First-principles data

When a 6-layer stack of BN in Ab Ca Ab Bc Ca Ab stacking (atomic planes listed from the bottom, A/B/C for anions and a/b/c for cations) is calculated with optB86b-vdW (remark: not checked against measurements), the interlayer spacing between layers 1 and 2 from the bottom (nearest atomic planes) is 3.255 Å, the interlayer spacing between layers 2 and 3 from the bottom (nearest atomic planes) is 3.247 Å, the interlayer spacing between layers 3 and 4 from the bottom (nearest atomic planes) is 3.249 Å, the interlayer spacing between layers 4 and 5 from the bottom (nearest atomic planes) is 3.250 Å and the interlayer spacing between layers 5 and 6 from the bottom (nearest atomic planes) is 3.258 Å. When a 5-layer stack of H-MoTe2 in AbA BcB AbA CaC AbA stacking (atomic planes listed from the bottom, A/B/C for anions and a/b/c for cations) is calculated with DFT (LDA) (remark: not checked against measurements), the interlayer spacing between layers 1 and 2 from the bottom (nearest atomic planes) is 3.330 Å, the interlayer spacing between layers 2 and 3 from the bottom (nearest atomic planes) is 3.339 Å, the interlayer spacing between layers 3 and 4 from the bottom (nearest atomic planes) is 3.344 Å and the interlayer spacing between layers 4 and 5 from the bottom (nearest atomic planes) is 3.335 Å. When a 6-layer WSe2 multilayer stacked AbA BcB CaC AbA CaC BcB from the bottom up (atomic planes listed from the bottom, A/B/C for anions and a/b/c for cations) is calculated with optB86b-vdW (remark: not checked against measurements; sensitive to the choice of valence shells), the interlayer spacing between layers 1 and 2 from the bottom (nearest atomic planes) is 3.197 Å, the interlayer spacing between layers 2 and 3 from the bottom (nearest atomic planes) is 3.197 Å, the interlayer spacing between layers 3 and 4 from the bottom (nearest atomic planes) is 3.198 Å, the interlayer spacing between layers 4 and 5 from the bottom (nearest atomic planes) is 3.197 Å and the interlayer spacing between layers 5 and 6 from the bottom (nearest atomic planes) is 3.197 Å.